amorphous SiO2 with 4.1 OH per nm², reaction O-H* + Ru(EtCp)(dmpd) → O-Ru(EtCp)* + Hdmpd (Ru(EtCp)(dmpd) = (2,4-dimethylpentadienyl)(ethylcyclopentadienyl)ruthenium) at a full inhibitor layer of butylphosphonic acid (bound by BuPO3H2 + OH* → PC4H10O3* + H2O; 3.4 per nm²), less one molecule per cell,, 1.45 nm² cell by ωB97M-V//r2SCAN+rVV10 (remark: not checked against measurements; an unconfirmed saddle; one patch of a glass that a learned potential made; the slab has a lower form) => TS energy relative to separated reactants 0.65 eV, energy barrier with respect to the adsorbed state 1.72 eV, shift of the transition-state energy by the inhibitor, inhibited less uninhibited surface, each at its best site 1.10 eV